DFT results

We ran PBEsol on Sc3CoIn2 [P4/mmm] (-2.4% biaxial strain in the (110) plane) (remark: doubtful) and found that its density of electronic states g(E) within roughly 0.2 eV on either side of the Fermi level is 0.514 states/eV per atom and its elastic strain energy is 12.42 meV/atom.
When LaCoC2 [Amm2, #38] is calculated with optB88-vdW, the density of electronic states g(E) within roughly 0.2 eV on either side of the Fermi level is 0.391 states/eV per atom and the ⟨vF⟩ is 2.001 10⁵ m/s.